DFT results

Formula	Space group	System	Method	Energy relative to the unstrained cell [meV/atom]	Shear stress [GPa]
SnGe3Se4	Cm	+4.5% shear strain between [001] and [010]	rev-vdW-DF2	7.168	2.014